Computed values

| formula | space group | system | theory | theoretical smallest direct gap [eV] |
|---|---|---|---|---|
| Mg₃CTe | Pm-3m | (001)-plane biaxial strain: +2.4%, cell clamped out of plane | GW (G0W0 from PBE) | 1.102 |
| ordered Ge₀.₅Si₀.₅O₂ | C2 | under biaxial strain of -0.75% in the (001) plane | HSE06@PBE | 6.144 |
| SnSi₂O₆ | C2 | under biaxial strain of +0.8% in the (001) plane | PBE0@PBE | 6.202 |
| Ga₂AlPAs₂ | Imm2 | - | DFT (PBEsol) | 1.108 |